* ordered Ta0.5Nb0.5WSe3.5Te0.5 in Cm: PBE+D3(BJ) formation energy -0.6 eV/atom
* ordered Sn0.5Ge0.5O2 in P2/c: MACE-MPA-0 (machine-learned potential) formation energy -1.8 eV/atom